Simulation summary

- Hf2RuNi in P4/mmm: PBEsol density of electronic states g(E) within roughly 0.2 eV on either side of the Fermi level 0.730 states/eV per atom
- Bi2Te3-type In2Te3 in R-3m, sheet, 3 layers: revPBE+D3(BJ) density of electronic states g(E) within roughly 0.2 eV on either side of the Fermi level 0.304 states/eV per atom
- Ni2Al5 in R-3m: revPBE density of electronic states g(E) within roughly 0.2 eV on either side of the Fermi level 0.374 states/eV per atom
- NbSnS2Se2 in Cm, sheet, 1 layer: PBE+D3(BJ) density of electronic states g(E) within roughly 0.2 eV on either side of the Fermi level 0.437 states/eV per atom
- hcp Al: PBE density of electronic states g(E) within roughly 0.2 eV on either side of the Fermi level 0.409 states/eV per atom, mean magnitude of the group velocity on the Fermi surface 15.05 10⁵ m/s
- YCoC2 in Amm2, (010) surface, 9.0 Å film: PBE (remark: doubtful) density of electronic states g(E) within roughly 0.2 eV on either side of the Fermi level 0.378 states/eV per atom
- Ta4InTe4Se4 in F-43m, (001) surface plane, 5.6 Å film: r²SCAN density of electronic states g(E) within roughly 0.2 eV on either side of the Fermi level 0.696 states/eV per atom
- AlCu in R-3m, (10-10) surface plane, 6.4 Å film: PBEsol density of electronic states g(E) within roughly 0.2 eV on either side of the Fermi level 0.318 states/eV per atom
- SnSi2CGe2 in Cm: PBEsol+D3(BJ) density of electronic states g(E) within roughly 0.2 eV on either side of the Fermi level 0.172 states/eV per atom
- Nb2W5 in C2/m: PBE density of electronic states g(E) within roughly 0.2 eV on either side of the Fermi level 0.420 states/eV per atom
- Hf2TaNbC4 in P4/mmm, (110) surface plane, 9.1 Å film: RPBE (remark: doubtful) density of electronic states g(E) within roughly 0.2 eV on either side of the Fermi level 0.180 states/eV per atom
- LaRuSi3 in I4mm, (100) surface plane, 6.4 Å film: r²SCAN density of electronic states g(E) within roughly 0.2 eV on either side of the Fermi level 0.475 states/eV per atom
- Ni3Sn2Sb2 in C2/m, (001) surface plane, 10.2 Å film: PBEsol density of electronic states g(E) within roughly 0.2 eV on either side of the Fermi level 0.478 states/eV per atom
- CuS2 in Pnnm, (100) surface plane, 4.7 Å film: PBE density of electronic states g(E) within roughly 0.2 eV on either side of the Fermi level 0.653 states/eV per atom
- MoP2 in C2/m: LDA density of electronic states g(E) within roughly 0.2 eV on either side of the Fermi level 0.228 states/eV per atom
- ordered PdSi0.5Ge0.5 in P2_1, (001) surface plane, 10.7 Å film: r²SCAN density of electronic states g(E) within roughly 0.2 eV on either side of the Fermi level 0.269 states/eV per atom